r²SCAN+rVV10 run on clean ruthenium (0001) surface, reaction AlMe3 → C3H8Al* + H* (by C-H scission; AlMe3 = trimethylaluminium) at a full inhibitor layer of bis(dimethylamino)dimethylsilane (bound by SiMe2(NMe2)2 → SiC6H17N2* + ½ H2; 1.9 per nm²), 1.57 nm² cell (remark: an unconfirmed saddle; other bonds change too; the inhibitors move aside, over an unknown barrier) finished: TS bond length of the reacting C–H pair = 1.51 angstrom, TS bond length of the reacting H–Ru pair = 1.62 angstrom, TS bond length of the reacting C–Ru pair = 3.39 angstrom
r²SCAN+rVV10 run on clean tungsten (110) surface, reaction Ru(EtCp)2 → C14H17Ru* + H* (by C-H scission; Ru(EtCp)2 = bis(ethylcyclopentadienyl)ruthenium) at a full inhibitor layer of bis(dimethylamino)dimethylsilane (bound by SiMe2(NMe2)2 → SiC4H12N* + C2H6N*; 1.3 per nm²), less one molecule per cell,, 1.48 nm² cell finished: TS bond length of the reacting C–H pair = 1.52 angstrom, TS bond length of the reacting H–W pair = 1.83 angstrom, TS bond length of the reacting C–W pair = 2.09 angstrom